Calculations on the reaction O-[C3H9Si]* + Ru(EtCp)2 → O-Ru(EtCp)* + [C3H9Si]EtCp (Ru(EtCp)2 = bis(ethylcyclopentadienyl)ruthenium) at a full inhibitor layer of (dimethylamino)trimethylsilane (bound by SiMe3(NMe2) + H* → SiC3H9* + C2H7N; 3.4 per nm²) on OH/H-terminated Si(100)-(2×1) (one of each per dimer, all OH on the same side of the dimer row) (1.18 nm² cell, gas at 10 Pa) with transition-state theory on optB88-vdW//r2SCAN+rVV10 (remark: not checked against measurements; crowded by its periodic images; from a constrained structure, not a true saddle; the final products' energy is unknown; with estimated vibrations) yield a log10 of the net rate per site in s⁻¹ at 150 °C, for this reaction in the absence of competing ones of -74.0, a log10 of the net rate per site in s⁻¹ at 250 °C, for this reaction in the absence of competing ones of -60.5 and a log10 of the net rate per site in s⁻¹ at 350 °C, for this reaction in the absence of competing ones of -51.3. Calculations on a C atom (in C5O5W; bonded to O and W; one of 3 alike) of reacted W(CO)6 (split into C5O5W (on Cu) and CO (on Cu)) on uncovered (111) face of copper (coverage 1.14 per nm²) with r2SCAN on r2SCAN+rVV10 geometries (remark: other products may be lower) yield a net Bader charge of the carbon atom in the ground state of 0.83 e, a Bader charge of C with the core hole (hole charge included) of 0.20 e and a screening electrons gained by the adsorbate with the core hole (Bader count, which overstates charge transfer) of 0.88.